First-principles data

Hf2PdSi2 in C2/m, (010) surface, 7.8 Å film
functional: hybrid DFT (HSE06)
computed VBM–CBM gap: 0.0 eV

Pt₃Cu₂ (110) in P4/m, 12.9 Å thick layer
functional: rev-vdW-DF2
density of states within about 0.2 eV of the Fermi energy: 0.981 states/eV per atom

hP16-WB₃, neutral tungsten vacancy (V(W)) (site 2 of 2), supercell size: 48 atoms
functional: DFT (r2SCAN)
density of states within about 0.4 eV of the Fermi energy: 0.136 states/eV per atom

Ti₃Mo₂Ni in P4/mmm, zirconium dopant on a titanium site (Zr(Ti)) (14-fold site), 16.7% Zr-doped
functional: DFT (r2SCAN)
unit-cell edge length a: 3.164 Å
c-axis lattice parameter: 9.272 Å
average bond length at the dopant site (14 nearest neighbors): 2.915 Å
change in cell volume per atom: 3.445 %

1T-TiSe₂ in P3̄m1, lead dopant on a titanium site (Pb(Ti)), site fraction 1/9
functional: r²SCAN+rVV10
substitution energy E_sub: 4.3 eV

NpSi₂ in C2/c, calcium dopant on a neptunium site (Ca(Np)), site fraction 1/8
functional: MACE-MPA-0 (machine-learned potential)
substitution energy E_sub: -0.1 eV

Co3AsO8 in R-3m, Bi substituting for As, 1 in 4
functional: r²SCAN+rVV10
density of states within about 0.4 eV of the Fermi energy: 0.471 states/eV per atom
spin polarization near the Fermi level: -78.10 %
total spin moment per cell: 7.999 Bohr magnetons
maximum local spin moment: 0.506 Bohr magnetons

PdSnSe₃ in P2₁/m, 2D sheet, 2 layers thick
functional: DFT (LDA)
WF: 5.3 eV

ordered In<sub>0.4</sub>Al<sub>0.6</sub>N in R3m, substitutional erbium on the indium site (site 2 of 2), 1 in 6
functional: mTASK
total spin moment per cell: 3 Bohr magnetons
maximum local spin moment: 2.839 Bohr magnetons

TiNb₄ (100) in C2/m, 20.2 Å thick layer
functional: r²SCAN+rVV10
density of states within about 0.2 eV of the Fermi energy: 1.299 states/eV per atom

Cs2HfF4Cl2 in C2/m, neutral Cl vacancy, 36-atom cell
functional: r²SCAN+D3(BJ)-ATM
remark: doubtful: differences from other cells or methods may come from unequal k-meshes, smearings or other settings
maximum local spin moment: 0.134 Bohr magnetons

Sr₃Mn₂FeO₉ in P3m1, neutral strontium vacancy (V(Sr)) (site 2 of 3), supercell size: 45 atoms
functional: hybrid DFT (HSE06)
density of states within about 0.4 eV of the Fermi energy: 0.100 states/eV per atom
spin polarization near the Fermi level: 52.39 %
total spin moment per cell: 10 Bohr magnetons
maximum local spin moment: 3.095 Bohr magnetons